bare Co(0001), reaction MoCl5 → MoCl4* + Cl* at a full inhibitor layer of (dimethylamino)trimethylsilane (bound by SiMe3(NMe2) → SiC5H14N* + ½ H2; 2.0 per nm²), 1.47 nm² cell, gas at 10 Pa | transition-state theory on r²SCAN+rVV10 (remark: not checked against measurements; an unconfirmed saddle; the inhibitors move aside, over an unknown barrier; with estimated vibrations) | Arrhenius activation energy Ea with the adsorbed state as initial state, T = 400 °C: 0.42 eV | log10 of the frequency factor for reaction of the adsorbed molecule in s⁻¹ at 400 °C: 13.2 | base-10 logarithm of the unimolecular rate constant from the adsorbed state in s⁻¹ at 400 °C: 10.1 | log10 of the back-reaction rate constant in s⁻¹ at 400 °C: 12.7 | log10 of the forward rate per site in s⁻¹ at 400 °C, ignoring the reverse reaction: 4.1